Computed values

According to HSE, Sn_C–O_C in diamond (carbon) (charge +1, spin 1/2, about Cs symmetry, nucleus: C with 4 C at 1.53 to 1.54 Å, 3.7 Å from the atom with the most spin, mean of 2 alike) has a smallest-magnitude principal value of the ¹³C hyperfine tensor of 9.34 MHz, an intermediate-magnitude principal value of the ¹³C hyperfine tensor of 9.51 MHz, a largest-magnitude principal value of the ¹³C hyperfine tensor of 14.2 MHz and a core-polarization contribution to the ¹³C isotropic hyperfine coupling constant of -1.08 MHz.

According to HSE, S_C–B_C in 4H-silicon carbide (4H polytype, charge 0, spin 1/2, on the hexagonal site of C and the quasi-cubic site of C, about C1 symmetry, nucleus: C with 4 Si at 1.84 to 1.89 Å, 1.84 Å from the atom with the most spin) (remark: probably depends on the cell's size) has a smallest-magnitude principal value of the ¹³C hyperfine tensor of 37.4 MHz, an intermediate-magnitude principal value of the ¹³C hyperfine tensor of 37.9 MHz, a largest-magnitude principal value of the ¹³C hyperfine tensor of 39.6 MHz and a core-polarization contribution to the ¹³C isotropic hyperfine coupling constant of 1.17 MHz.